{"compound": "Ba7O12", "space_group": "I4mm, no. 107", "method": "derived from G0W0 from HSE06", "one-shot GW bandgap correction ΔE_g on top of HSE06 [eV]": 1.16}
{"compound": "OsSBr9", "space_group": "R3, no. 146", "method": "r2SCAN with spin-orbit coupling in second variation", "orbital magnetic moment of the most magnetic atom (r2SCAN) [μ_B]": 0.015}
{"compound": "CdHgS2", "space_group": "P3m1, no. 156", "method": "r2SCAN+rVV10, under hydrostatic pressure", "hydrostatic bulk modulus [GPa]": 62}
{"compound": "ZnHg2SrO4", "space_group": "I4/mcm, no. 140", "method": "r²SCAN", "ρ_calc [g/cc]": 7.85, "formation energy with respect to competing phases [meV per atom]": 55, "cohesion energy [eV/atom]": 3.32}
{"compound": "NbLu2LiO6", "space_group": "Pnnm, no. 58", "method": "HSE", "cell volume per atom [Å^3/atom]": 13}
{"compound": "CsLi2P", "space_group": "Pmmn", "method": "r²SCAN", "ρ_calc [g/cc]": 2.93, "formation energy with respect to competing phases [meV per atom]": -12, "cohesion energy [eV/atom]": 2.46}
{"compound": "Ca2Mn2AsCl5", "space_group": "R-3m", "method": "r2SCAN+U+rVV10", "maximum on-site magnetic moment [μ_B]": 4.51, "μ_0M [T]": 0.00, "ferromagnetic stabilization energy relative to the lowest competing magnetic order [meV per magnetic atom]": -188}
{"compound": "BaNa2Se2", "space_group": "Pnma, no. 62", "method": "r2SCAN+rVV10", "heat of formation [eV/atom]": -1.6}
{"compound": "Y2PtAuBi2", "space_group": "P-4m2", "system": "no spin", "method": "r²SCAN", "heat of formation [eV/atom]": -0.9}
{"compound": "BaAgSeF", "space_group": "P4/nmm, no. 129", "method": "HSE", "calculated energy gap [eV]": 2.3}
{"compound": "BaFe2Si2O8", "space_group": "P321", "method": "r2SCAN+U", "magnetic moment [μ_B/atom]": 0.0}
{"compound": "PtTa", "space_group": "P4/mmm, no. 123", "method": "GGA-PBE", "modulus of rigidity (G) [GPa]": 117, "tensile modulus [GPa]": 303}
{"compound": "MoSi3N4F4", "space_group": "P-3", "method": "r2SCAN+rVV10", "ρ_calc [g/cc]": 3.54, "formation energy with respect to competing phases [meV per atom]": 9, "cohesion energy [eV/atom]": 5.69}
{"compound": "ScYLi2O4", "space_group": "P2_1/m, no. 11", "method": "r²SCAN", "magnetic moment [μ_B/atom]": 0.0}
{"compound": "BiAuSr2", "space_group": "Fm-3m, no. 225", "method": "r²SCAN", "cell volume per atom [Å^3/atom]": 32}
{"compound": "Fr2PoSe4", "space_group": "Cmcm", "method": "r2SCAN+rVV10", "heat of formation [eV/atom]": -0.8}